Q: What does DFT-r2SCAN give for the (110) orthorhombic TiBeN₂ surface in Pna2₁?
A: The E_vac − E_VBM is 5.71 eV.

Q: What does DFT-r2SCAN give for the (001) orthorhombic GaNa₂F₅ surface in Cmcm?
A: The E_vac − E_VBM is 8.58 eV.

Q: What does r2SCAN+rVV10 give for the (101̄0) wurtzite BP surface?
A: The E_vac − E_VBM is 5.07 eV.

Q: What does DFT-r2SCAN give for the (11-1) surface of PtGe2O6 in P21/c?
A: The E_vac − E_VBM is 7.43 eV.

Q: What does DFT-r2SCAN give for the (312) surface of Ac2BiO2 in Cmce?
A: The E_vac − E_VBM is 3.02 eV.

Q: What does r2SCAN+rVV10 give for the (110) surface of chalcopyrite LiInTe2 in I-42d?
A: The E_vac − E_VBM is 5.85 eV.

Task: estimate the r2SCAN+U+rVV10 result for the (001) triclinic Al₂Mn₂Ni₅Cs₂O₁₄ surface in P1̄.
Answer: E_vac − E_VBM 2.98 eV

Q: What does DFT-r2SCAN give for the (010) monoclinic AlMgCaPN₄ surface in Pc?
A: The E_vac − E_VBM is 3.41 eV.

Task: estimate the r2SCAN+rVV10 result for the (100) monoclinic AcSBr surface in P2₁/c.
Answer: E_vac − E_VBM 6.28 eV

Q: What does r2SCAN+rVV10 give for the (001) surface of alpha-V2O5 in Pmmn?
A: The E_vac − E_VBM is 9.02 eV.

Task: estimate the DFT-r2SCAN result for the (401) monoclinic Mg₄Ca₅N₆ surface in C2/m.
Answer: E_vac − E_VBM 2.46 eV

Q: What does r2SCAN+rVV10 give for the (102) monoclinic GaBa₄KAs₂Te₃ surface in P2₁/c?
A: The E_vac − E_VBM is 3.45 eV.